DFT results

When Sr4FeNbO8 in Cmmm is calculated with r²SCAN+U and HSE06, the highest polar longitudinal optical phonon frequency is 756 cm⁻¹.
When AlGaSe4Zn in I-4, No. 82 is calculated with r2SCAN meta-GGA, the highest polar longitudinal optical phonon frequency is 386 cm⁻¹.
When pyrite-type MgSe2 is calculated with r2SCAN meta-GGA, the highest polar longitudinal optical phonon frequency is 296 cm⁻¹.
When Li3O4Ru in P2/c, No. 13 is calculated with r²SCAN and HSE06, the highest polar longitudinal optical phonon frequency is 778 cm⁻¹.
We ran r2SCAN meta-GGA on AlGa2O6Sc in C2/c, No. 15 and found that its highest polar longitudinal optical phonon frequency is 816 cm⁻¹.
When Ba6S5Se in C2/m, No. 12 is calculated with r²SCAN and r²SCAN+rVV10, the highest polar longitudinal optical phonon frequency is 250 cm⁻¹.
We ran r²SCAN and r²SCAN+rVV10 on In2S5Zn2 in P63mc, No. 186 and found that its highest polar longitudinal optical phonon frequency is 410 cm⁻¹.
We ran r²SCAN+U and HSE06 on KMnP4O12 in C2/m and found that its highest polar longitudinal optical phonon frequency is 1330 cm⁻¹.
When AsMg3N in P4/mbm, No. 127 is calculated with r2SCAN meta-GGA, the highest polar longitudinal optical phonon frequency is 624 cm⁻¹.
We ran r²SCAN and r²SCAN+rVV10 on AgBaBiSr in F-43m, No. 216 and found that its highest polar longitudinal optical phonon frequency is 109 cm⁻¹.
We ran r²SCAN and r²SCAN+rVV10 on Tl3NbS4 in I-43m and found that its highest polar longitudinal optical phonon frequency is 438 cm⁻¹.
When Ag2BeGeS4 in I-4, No. 82 is calculated with r2SCAN meta-GGA, the highest polar longitudinal optical phonon frequency is 542 cm⁻¹.
We ran r2SCAN meta-GGA on Ag2O2Pd in Immm, No. 71 and found that its highest polar longitudinal optical phonon frequency is 543 cm⁻¹.
We ran r²SCAN and HSE06 on AgF11NaZr2 in P-1, No. 2 and found that its highest polar longitudinal optical phonon frequency is 667 cm⁻¹.
We ran r²SCAN+U and HSE06 on Ba3MgW2O9 in C2 and found that its highest polar longitudinal optical phonon frequency is 789 cm⁻¹.
We ran r²SCAN and r²SCAN+rVV10 on Ba3InS6Sm in R-3c, No. 167 and found that its highest polar longitudinal optical phonon frequency is 305 cm⁻¹.
We ran r²SCAN and r²SCAN+rVV10 on dehydroxylated pyrophyllite (Al2O11Si4) and found that its highest polar longitudinal optical phonon frequency is 1253 cm⁻¹.
We ran r2SCAN meta-GGA on BaCl2O8 in Fddd, No. 70 and found that its highest polar longitudinal optical phonon frequency is 1266 cm⁻¹.
When O3VY in C2/c, No. 15 is calculated with r²SCAN+U and HSE06, the highest polar longitudinal optical phonon frequency is 738 cm⁻¹.
When kyawthuite (BiSbO4) in C2/c is calculated with r2SCAN meta-GGA, the highest polar longitudinal optical phonon frequency is 750 cm⁻¹.
When MnO6SbSr2 in I4/m, No. 87 is calculated with r²SCAN+U and HSE06, the highest polar longitudinal optical phonon frequency is 778 cm⁻¹.
We ran r2SCAN meta-GGA on K2ZnO2 in Ibam and found that its highest polar longitudinal optical phonon frequency is 485 cm⁻¹.
When Al2F2O8P2Sr in P212121, No. 19 is calculated with r2SCAN meta-GGA, the highest polar longitudinal optical phonon frequency is 1186 cm⁻¹.
When Cs2NaTbCl6 in Fm-3m is calculated with r²SCAN and r²SCAN+rVV10, the highest polar longitudinal optical phonon frequency is 297 cm⁻¹.
We ran r2SCAN meta-GGA on ScAl(BO3)2 in R-3 and found that its highest polar longitudinal optical phonon frequency is 1415 cm⁻¹.
We ran r²SCAN and r²SCAN+rVV10 on Cd3ZnTe4 in I-42m and found that its highest polar longitudinal optical phonon frequency is 187 cm⁻¹.
We ran r2SCAN meta-GGA on orthorhombic Ru2Si3 and found that its highest polar longitudinal optical phonon frequency is 515 cm⁻¹.
We ran r2SCAN meta-GGA on ClO3SmTi in C2/m, No. 12 and found that its highest polar longitudinal optical phonon frequency is 807 cm⁻¹.
We ran r2SCAN meta-GGA on double perovskite La2O6TiZn and found that its highest polar longitudinal optical phonon frequency is 660 cm⁻¹.
When InS2Sc in P63/mmc, No. 194 is calculated with r2SCAN meta-GGA, the highest polar longitudinal optical phonon frequency is 367 cm⁻¹.
When Bi2STe2 in R3m, No. 160 is calculated with r²SCAN and r²SCAN+rVV10, the highest polar longitudinal optical phonon frequency is 216 cm⁻¹.
When AgGaP2Se6 in P-31c, No. 163 is calculated with r²SCAN and r²SCAN+rVV10, the highest polar longitudinal optical phonon frequency is 441 cm⁻¹.